Simulation summary

## BeCu2 in No. 139
AM05 results
average volume per atom: 10.1 Å3/atom

## Fr2PbCl4 in No. 139
GGA-PBEsol results
calculated direct band gap: 2.427 eV

## ScBiS3 in No. 161, +1.6% uniaxial strain along [1-100]
HSE results
unit-cell edge length a: 6.899 Å
cell length c: 17.73 Å
density: 4.827 g cm⁻³
⟨dNN⟩: 2.589 Å
minimum first-shell distance around Sc: 2.554 Å
longest Sc–X distance (X = first-shell neighbor): 2.642 Å

## Y2O2Te in No. 139, +1.6% uniaxial strain along [100]
SCAN0 results
calculated direct band gap: 3.896 eV

## InGa5AlSb7 in No. 160
r²SCAN results
average volume per atom: 29.8 Å3/atom

## Rh2In3 in P-3m1, at 8 GPa
r2SCAN+rVV10 results
average volume per atom: 18.0 Å3/atom

## Sn3GeSe8 in C2
GGA-PBEsol results
remark: doubtful
ε∞ (isotropic average): 8.267
directionally averaged long-wavelength refractive index: 2.875

## ScZrV2P2 in I4mm
OFR2 results
average volume per atom: 15.2 Å3/atom

## CoNi2Cu in No. 123
optPBE-vdW results
density of states within about 0.2 eV of the Fermi energy: 0.848 states/eV per atom
⟨vF⟩: 3.361 10⁵ m/s
degree of spin polarisation around EF: -60.43 %
maximum local spin moment: 1.703 μ_B

## Pt3Ga in No. 166
AM05 results
density of states within about 0.4 eV of the Fermi energy: 0.575 states/eV per atom

## Mo3As2P in No. 190
r²SCAN results
density of states within about 0.4 eV of the Fermi energy: 0.423 states/eV per atom
maximum zone-centre phonon frequency ω_max of the modelled cell: 367.5 cm-1
formation energy referenced to the P-6m2 phases of MoP and MoAs: 19.60 meV/atom

## BeCdZn2Se4 in No. 8
r²SCAN results
remark: without LO-TO splitting
highest Γ-point phonon frequency: 487 cm-1

## CuF3 in R-3c, +2.4% biaxial strain in the (10-10) plane
HSE results
remark: doubtful
E(ε) − E(0): -141.7 meV/atom
average of the two in-plane principal stresses (tension taken as positive): -0.671 GPa

## KAlSe2 in No. 122
PET-OMAD-S (machine-learned potential) results
elastic tensor component C11: 65.92 GPa
elastic tensor component C12: 23.00 GPa
elastic tensor component C13: 19.49 GPa
elastic tensor component C33: 21.35 GPa
elastic tensor component C44: 13.91 GPa
maximum zone-centre phonon frequency ω_max of the modelled cell: 373.2 cm-1

## Nb7Au in No. 123
optB88-vdW results
average volume per atom: 18.2 Å3/atom

## Ti2ZnN in No. 166
r²SCAN results
unit-cell edge length a: 2.995 Å
cell length c: 19.95 Å
density: 5.627 g cm⁻³
⟨dNN⟩: 2.250 Å

## NaPt2Se3 in No. 166
EV93 results
hole effective mass (harmonic mean over directions): 0.758 m₀

## SrAl2Zn2Ga2 in No. 166
optB88-vdW results
remark: doubtful: it includes the strain energy of another functional's geometry
E_form: -0.21 eV per atom

## LaMo2Si2C in No. 123, +1.6% uniaxial strain along [110]
PET-OMAD-S (machine-learned potential) results
remark: without LO-TO splitting
highest Γ-point phonon frequency: 569 cm-1

## GeSbSe3 in No. 148, on the lattice of SiSbSe3
HISS+SOC results
calculated E_gap: 0.48 eV

## Sb4Se4I3Cl in Cm
rVV10 results
remark: without LO-TO splitting
highest Γ-point phonon frequency: 198 cm-1

## AgAlSe2O8 in C2/m
SevenNet-0 (machine-learned potential) results
lowest optical phonon frequency at Γ (imaginary shown as negative): 29.32 cm-1

## LiLaNCl in R3m
GGA-PBEsol results
remark: without LO-TO splitting
highest Γ-point phonon frequency: 594 cm-1

## PdAu2Zn2 in No. 166, at 3 GPa
GGA-PBEsol results
lowest optical phonon frequency at Γ (imaginary shown as negative): 100.8 cm-1

## BaGa2O4 in No. 88
HISS+SOC results
calculated direct band gap: 4.122 eV
hole effective mass (harmonic mean over directions): 1.004 m₀
shear modulus (VRH average): 26.45 GPa
VRH Young's modulus: 73.79 GPa
elastic tensor component C11: 155.8 GPa
elastic tensor component C12: 57.53 GPa

## Ge2MnSe4 in No. 166
rVV10 results
average volume per atom: 23.4 Å3/atom

## TiAl3-type Pd3In in I4/mmm, at 2.5 GPa
HSE results
lowest optical phonon frequency at Γ (imaginary shown as negative): 138.5 cm-1

## La2CoNiO6 in No. 148, +1.2% shear strain between [11-20] and [1-100]
mBEEF results
maximum local spin moment: 1.493 μ_B

## ScNi4Al in No. 65
MACE-MPA-0 (machine-learned potential) results
average volume per atom: 13.3 Å3/atom

## NaBeAs in No. 129
PBEsol+D3(BJ) results
remark: doubtful
electron band mass: 0.46 m₀

## BaCa2LaNi in No. 123
r²SCAN results
density of states within about 0.4 eV of the Fermi energy: 0.893 states/eV per atom
maximum zone-centre phonon frequency ω_max of the modelled cell: 179.2 cm-1

## theta-MnN in No. 139, -1.5% uniaxial strain along [110]
EV93 results
calculated E_gap: 0.00 eV